{"formula": "scandium gallium oxide (ScGaO₃)", "sg": "R32, no. 155", "case": "biaxial ε∥ = -2.4%, (0001) plane", "xc": "GGA-PBE", "remark": "without LO-TO splitting", "ω_max(Γ) [cm-1]": 659}